Computed values

LuBi3O6 (R-3) / HSE12 / calculated widest gap near the Fermi level 3.953 eV / calculated gap between filled and empty levels 3.953 eV
Te2As2S (R-3m), two-dimensional crystal, 3 layers / HSE06+D3 / cleavage energy 0.27 J/m2
(10-10) YPt2Sn surface (P6_3/mmc), 3.9 Å film / HSE06 / work function 3.84 eV
Sc2NiPtPd2ZnCd (I2_12_12_1) / r2SCAN / mean distance from Ni to its 12 nearest neighbours 2.823 Å
RbNdS2 (R-3m), (11-20) surface, 4.1 Å film / PET-OMat-S (machine-learned potential) / surface energy 0.42 J/m2
Ga8Sn (I4/mmm) / SevenNet-0 (machine-learned potential) / elastic constant C44 1.14 GPa / Poisson's ratio (Hill average) 0.485 / longitudinal speed of sound in a polycrystal 2.743 km/s / transverse speed of sound in a polycrystal 0.465 km/s / elastic Debye temperature 58.20 K
(100) CaYSe2F surface (P4/nmm), 7.9 Å film / BEEF-vdW / electron affinity 3.95 eV
(101) HfTa5Mo4 surface (P4/mmm), 6.3 Å film / r²SCAN+SOC / work function 3.82 eV
Nb2Ru3 (I4/mmm) / r²SCAN-L / density of states within about 0.4 eV of the Fermi level 0.732 states/eV per atom
Mg2Y4MnCrB2 (I4/mmm) / r2SCAN / net moment 0.47 μB/atom
(11-20) Co3Cu5 surface (R-3m), 3.7 Å film / PBEsol / density of states within about 0.2 eV of the Fermi level 0.837 states/eV per atom / largest spin moment on one atom 1.871 μB
CaMgLa2 (P4/mmm) / PBEsol / volume 33.6 Å³/atom
Sc2ZrPd (P4/mmm), neutral Sc vacancy, 32-atom cell / r2SCAN / density of states within about 0.4 eV of the Fermi level 0.962 states/eV per atom
NbV2 (Fd-3m), neutral Nb antisite on the vanadium site, 24-atom cell / r2SCAN / density of states within about 0.4 eV of the Fermi level 1.165 states/eV per atom
LaZnAsN (P63mc) / HSE06 (remark: doubtful: it includes the strain energy of another functional's geometry) / energy of formation -0.73 eV/atom
orthorhombic SiS2 (Ibam) / LDA (remark: doubtful: it relaxed to a cell whose proportions differ from the given one's by over 8%) / calculated widest gap near the Fermi level 2.324 eV / calculated gap between filled and empty levels 2.324 eV
RuAl3 (P42/mnm), (100) surface, 9.7 Å film / PBEsol / work function 4.15 eV
Ce2Fe12P7 (P-6) / r2SCAN / density of states within about 0.4 eV of the Fermi level 0.707 states/eV per atom
SbP (P-1) / HSE06+D3(BJ) / density of states within about 0.2 eV of the Fermi level 0.139 states/eV per atom
MnNiAl2 (P4/mmm) / r2SCAN / density of states within about 0.4 eV of the Fermi level 0.445 states/eV per atom / spin polarisation near the Fermi level -0.20 % / largest spin moment on one atom 3.064 μB
SnPb6GeSe8 (Cm) / r²SCAN+rVV10 / bulk modulus 24 GPa
(110) MoRu3Al2 surface (P4/mmm), 4.2 Å film / HSE06 / density of states within about 0.2 eV of the Fermi level 0.618 states/eV per atom
(001) CsNaMgO2 surface (C2/c), 9.7 Å film / PBEsol / ionization energy 3.20 eV
TiTaNb3 (P-1), neutral Ti antisite on the Nb site (next to 4 Nb, 2 Ta and 2 Ti), 30-atom cell, from the pure elements / BEEF-vdW (remark: doubtful: it includes the strain energy of another functional's geometry) / defect formation energy 0.14 eV